Within PBEsol, GdCoSi3 (Fmm2) is found to have a D(E) averaged from about 0.4 eV below to about 0.4 eV above EF of 0.361 states/eV per atom, a degree of spin polarisation around EF of -12.35 %, a shear modulus (VRH average) of 78.54 GPa, a modulus of elasticity (Hill average) of 196.6 GPa, a largest on-site spin moment of 6.919 μB and a Poisson's ratio νH in the Hill approximation of 0.252.